DFT results

Fe2MoO6 in R3m, No. 160 by DFT-HSE06 → magnetic moment 0.00 μB per atom
GeTa5 in Cm, No. 8 by DFT-r2SCAN → magnetic moment 0.00 μB per atom
N2Re in P21/c, No. 14 by DFT-PBEsol → magnetic moment 0.00 μB per atom
Hf4N3 in R3m, No. 160 by DFT-r2SCAN → magnetic moment 0.10 μB per atom
Cr3HfTe6V2 in P-31m, No. 162 by r2SCAN+rVV10 → magnetic moment 0.67 μB per atom
Cu3FeGaRh3O9 in P3m1 by r2SCAN+U+rVV10 (remark: the magnetic order is undecided) → magnetic moment 0.00 μB per atom
F6FeMo in P2/m, No. 10 by r2SCAN+U (remark: the magnetic order is undecided) → magnetic moment 0.17 μB per atom
Co4Ge3Mg3 in Cmcm, No. 63 by DFT-r2SCAN (remark: the magnetic order is undecided) → magnetic moment 0.00 μB per atom
Al4LaSi3 in P-3m1, No. 164 by DFT-r2SCAN → magnetic moment 0.00 μB per atom
IrO4Si in Cmcm, No. 63 by DFT-r2SCAN → magnetic moment 0.00 μB per atom
melanothallite (Cl2Cu2O) by r2SCAN+U → magnetic moment 0.00 μB per atom
Mo3N6Zn in R3m, No. 160 by DFT-r2SCAN → magnetic moment 0.00 μB per atom